Within r²SCAN with independent particles and HSE06's gap, at 589 nm, Na2SnI4 (C2/m) (gap: HSE06, wavelength: 589, thickness: 500) is found to have a refractive index n at 589 nm (below the direct band gap) of 2.51 and a birefringence Δn at 589 nm for a photon energy below the direct gap of 0.688.